Calculated properties

Formula & Functional & Remark & Result \\
\hline
cubic LiCl(100) on cubic MnS(100) & r²SCAN+rVV10 with HSE06 band edges & - & valence band offset ΔE$_{v}$ (positive if lower in MnS) -3.15 eV; conduction band offset ΔE$_{c}$ (positive if lower in MnS) 1.92 eV \\
monolayer SnS on TaS2 & r²SCAN+rVV10 with HSE06 band edges & this method failed a lab check: a barrier's change between two contacts, against spectra & n-type SBH 1.90 eV; p-type SBH 0.238 eV \\
Al0.3125Ga0.6875N/AlN on AlN(0001) & HSE06 + SOC & - & conduction band offset ΔE$_{c}$ (positive if lower in Al$_{0.3125}$Ga$_{0.6875}$N) 1.06 eV; theoretical energy gap of Al$_{0.3125}$Ga$_{0.6875}$N 3.97 eV; theoretical energy gap of AlN 5.64 eV \\
interface of GaAs$_{1-x}$Sb$_{x}$ (x = 0.75) with AlAs grown on In$_{0.275}$Al$_{0.725}$As(110) & HSE06 + SOC & - & conduction band offset ΔE$_{c}$ (positive if lower in GaAs$_{0.25}$Sb$_{0.75}$) 0.0684 eV; valence band offset ΔE$_{v}$ (positive if lower in AlAs) 1.37 eV; theoretical energy gap of GaAs$_{0.25}$Sb$_{0.75}$ 0.467 eV; theoretical energy gap of AlAs 1.90 eV \\
monoclinic Ta$_{2}$O$_{5}$(100)/tetragonal CuInSe$_{2}$(101) & r²SCAN+rVV10 & - & work of separation W$_{sep}$ 0.354 J/m^2; minimum distance across the interface d$_{min}$ 2.26 angstrom; dipole-induced potential shift at the interface -0.212 eV \\
AlZr/a-SiO$_{2}$ & r²SCAN with HSE06 band edges & a learned potential made the glass; doubtful & p-type SBH 5.44 eV \\
I41/amd TaBO4(100) on Fm-3m HfO2(111) & r²SCAN+rVV10 & - & work of separation W$_{sep}$ 1.41 J/m^2; minimum distance across the interface d$_{min}$ 1.92 angstrom; dipole-induced potential shift at the interface 1.31 eV \\
interface of In$_{x}$Ga$_{1-x}$P (x = 0.1875) with ZnS$_{1-x}$Se$_{x}$ (x = 0.75) grown on In$_{0.125}$Ga$_{0.875}$P(110) & HSE06 + SOC & - & valence band offset ΔE$_{v}$ (positive if lower in ZnS$_{0.25}$Se$_{0.75}$) 0.508 eV; theoretical energy gap of In$_{0.1875}$Ga$_{0.8125}$P 2.13 eV; theoretical energy gap of ZnS$_{0.25}$Se$_{0.75}$ 2.52 eV \\